Simulation summary

Compound  Symmetry  Functional  Remark  Result
ErCoSn  Pnma  DFT-r2SCAN  -  average on-site plus induced spin moment μ<sub>s</sub> per Co 1.29 Bohr magnetons
NiRhTaO<sub>6</sub>  P4<sub>2</sub>nm, tetragonal  DFT-r2SCAN  -  average on-site plus induced spin moment μ<sub>s</sub> per Ni 1.76 Bohr magnetons; average on-site plus induced spin moment μ<sub>s</sub> per Rh 1.5 Bohr magnetons
VGa  P21/m  DFT-r2SCAN  With all its spins parallel, the crystal lies 120 meV per spin above this order in r2SCAN, which is far less than in the model. So its spins don't follow the model, and none of these values can be relied on  average on-site plus induced spin moment μ<sub>s</sub> per V 1.84 Bohr magnetons
Ag<sub>2</sub>NiTi<sub>2</sub>Se<sub>6</sub>  P-31m, trigonal  DFT-r2SCAN  -  average on-site plus induced spin moment μ<sub>s</sub> per Ni 2 Bohr magnetons
Pd<sub>2</sub>PtAu  R-3m, rhombohedral  DFT-r2SCAN  -  average on-site plus induced spin moment μ<sub>s</sub> per Pd 0.25 Bohr magnetons; average on-site plus induced spin moment μ<sub>s</sub> per Pt 0.32 Bohr magnetons
Ag<sub>2</sub>Ni<sub>2</sub>F<sub>7</sub>  Fd-3m, cubic  DFT-r2SCAN  -  average on-site plus induced spin moment μ<sub>s</sub> per Ag 1.42 Bohr magnetons; average on-site plus induced spin moment μ<sub>s</sub> per Ni 3.07 Bohr magnetons
Sr<sub>2</sub>FeF<sub>6</sub>  P2<sub>1</sub>/c, monoclinic  r²SCAN+U  -  average on-site plus induced spin moment μ<sub>s</sub> per Fe 4 Bohr magnetons
MnTiTaO6  P42nm  r²SCAN+U  -  average on-site plus induced spin moment μ<sub>s</sub> per Mn 4 Bohr magnetons